First-principles data

At the r2SCAN+rVV10 level, a freestanding (001)-oriented antipolar Pbca HfO2 thin film with a thickness of 6 cation layers (indexed on a 10.0 × 5.2 × 5.0 Å cell, with 2 H2O taken up on each face per 52 Å² cell) (remark: this method missed its lab check; the bare film is only metastable) shows a mean H2O uptake energy per molecule, relative to the adsorbate-free film (negative if downhill) of -1.955 eV. At the rev-vdW-DF2 level, the ALD surface step Mo(CO)6* + O* → Mo(CO)5* + CO2* on Mo(321) with 10.8 nm⁻² of preadsorbed O (1.67 nm² cell) (remark: this method missed its lab check on clean surfaces' barriers; an adsorbed state may be short-lived; the barrier may be too high, as the path starts above the reactants' lowest state) shows a barrier height from the separately adsorbed reactants of 3.57 eV. According to HSE06, Hf on Al's site next to S on N's site in wurtzite AlN (P63mc) (charge 0, spin 1, about C3v symmetry, nucleus: N with 4 Al at 1.93 to 1.96 Å and 1 Hf at 2.45 Å, 2.45 Å from the atom with the most spin) has a l = 1 component of the spin population in the atom's PAW sphere of 0.006 electrons. At the RPBE level, boron nitride (P63mc) (wurtzite structure, in shear on (0001) along [1-100], other stresses relaxed) shows a shear force per unit deformed area at 21% shear strain of 58.2 GPa and a shear force per unit deformed area at 24.5% shear strain of 63.7 GPa. At the r2SCAN level, GaAlAs2:Se (P-4m2, 6.25% of As sites, [Se] = 1.4×10²¹ cm⁻³) (ordered alloy, periodic array of neutral dopants, at the undoped r2SCAN lattice, no spin-orbit coupling) (remark: the same calculation in HSE06 missed its lab check) shows a band-filling shift of the absorption edge for as many electrons in the rigid bands of the dopant-free host of 0.504 eV, an electron optical mass (pristine host, rigid-band model, same carrier concentration) of 0.366 m_0 and an unscreened plasma energy E_p for an equal density of conduction electrons in the frozen band structure of the undoped crystal of 2.27 eV. At the HSE06 level, iron at the gallium position complexed with zinc at the gallium position in β-gallium oxide (charge -1, spin 5/2, on the Ga site with 4 O at a mean 1.84 Å and the Ga site with 6 O at a mean 2.00 Å, about C1 symmetry, nucleus: O with 1 Fe at 1.88 Å, 1 Ga at 1.89 Å and 1 Zn at 1.93 Å, 1.88 Å from the atom with the most spin) shows an isotropic ¹⁷O hyperfine constant A_iso of -13.7 MHz, an electron–nuclear dipolar coupling constant T for ¹⁷O (A∥ = A_iso + 2T) of -2.52 MHz, an oxygen-17 quadrupole coupling constant (QCC) of 3.24 MHz, an EFG asymmetry parameter η of 0.50, a net unpaired spin inside the atomic Voronoi polyhedron of 0.200 electrons and a s contribution to the site's PAW-sphere spin magnetisation of 0.009 electrons. At the PBEsol level, orthorhombic Pca2_1 ZrO2:Sc (6.25% of cation sites) with compensating vacancies on 1.56% and additional uncompensated vacancies on 3.12% of the O sites (stress-free, one quasi-random Zr30Sc2O61 cell, uniform polarization reversal through the tetragonal structure) (remark: not checked against measurements; probably an upper bound) shows a transition-state energy for polarization switching, relative to the initial polar state of 31.4 meV per formula unit. According to LAK on r2SCAN geometries, a Zn atom (neighbours O at 1.88, 1.96 and 1.97 Å; nearest metal Zn at 2.87 Å; 2.32 Å from the defect) at an O vacancy with one H 4.1 Å away (charge 0; as H on metal; the missing O was bonded to 1 In, 1 Ga and 1 Zn; the metals nearest to the vacant site are In at 2.2 Å, Zn at 2.3 Å, In at 2.5 Å, Zn at 2.5 Å and Zn at 3.2 Å) in InGaZnO4 quenched into the amorphous state at 3 K ps⁻¹ (remark: not checked against measurements; a learned potential made the glass; the structure isn't a minimum in HSE06; it may ionize in a larger cell; the isotropic part lacks core polarization; this form is never the stable one in HSE06) has a ⁶⁷Zn Fermi contact coupling constant of 37.8 MHz, a smallest-magnitude ⁶⁷Zn A-tensor principal component of 35.0 MHz, a ⁶⁷Zn HFC tensor principal value of intermediate magnitude of 35.2 MHz and a largest-magnitude ⁶⁷Zn A-tensor principal component of 43.1 MHz. At the transition-state theory on PBEsol with r2SCAN+rVV10's prefactor level, an individual Au adatom on a bare (-111)-oriented monoclinic ZrO2 substrate (remark: the same calculation in r2SCAN+rVV10 missed its lab check on barriers) shows a surface-diffusion hop rate per path, lowest-barrier direction, 25 °C of 5.7e+06 s⁻¹, a surface-diffusion hop rate per path, lowest-barrier direction, 100 °C of 7.4e+07 s⁻¹, a surface-diffusion hop rate per path, lowest-barrier direction, 250 °C of 1.4e+09 s⁻¹ and a surface-diffusion hop rate per path, lowest-barrier direction, 400 °C of 6.8e+09 s⁻¹. At the r2SCAN+rVV10 with HSE06 band edges level, molybdenum at an interstitial site in sphalerite-type cadmium telluride (in the growth that favours it most, with chemical potentials relative to the elements of 0 eV for Mo) (remark: a lower state may be missing; the defect may not keep this charge in a larger cell; an unsure finite-size correction; not checked against measurements) shows a defect formation energy of the +4 charge state for E_F at the valence band edge of 2.11 eV. At the r2SCAN level, an O atom (bonded to 3 Ga; to 4 Ga without the defect; 3.36 Å from the defect) at an O vacancy holding two H (charge 0; as two H on metals; the missing O was bonded to 1 In and 2 Ga; nearest metals Ga at 2.0 Å, In at 2.0 Å, Ga at 2.4 Å, Ga at 3.0 Å and Ga at 3.2 Å) in amorphous oxide of In and Ga in the atomic ratio 1:5 (remark: not checked against measurements; a learned potential made the glass; with the core hole its sign may differ) shows an initial-state O 1s core-level shift (CLS) from the mean O binding energy in the defect-free film of 0.38 eV and an initial-state ΔBE(O 1s) vs. the same atom without the defect of -0.05 eV. According to r2SCAN, interfacial Al in the Cu(111)/Al2O3(0001) coincidence interface (alpha polymorph of Al2O3, O-terminated) (most stable site, one solute atom per 0.72 nm², matched at 13:4 surface cells, rotated by 13.9°, Al2O3 strained by -4.2% and -4.2%) (remark: an idealized interface, with no sites tried inside the Al2O3; a lower, rearranged form isn't counted; the host has moments that may be an artifact) has a distance from the Al solute to the nearest O atom of 1.75 angstrom, a Q_Bader(Al solute) of 2.58 e and a Voronoi volume V_V of solute Al of 6.4 Å³.